| compound | case | functional | remark | ¹⁴N Fermi contact hyperfine constant [MHz] | ¹⁴N anisotropic hyperfine constant b (A∥ = a + 2b) [MHz] |
|---|---|---|---|---|---|
| aluminium nitride | carbon on the nitrogen site neighboring magnesium on the aluminum site (CN–MgAl), charge 0, spin 1, about Cs symmetry, nucleus: N with 4 Al at 1.89 to 1.90 Å, 2.94 Å from the atom with the most spin | r²SCAN on HSE06 geometries | the ground state is unsure; in a test radical the isotropic part was over 25% off the all-electron value | 2.89 | 1.30 |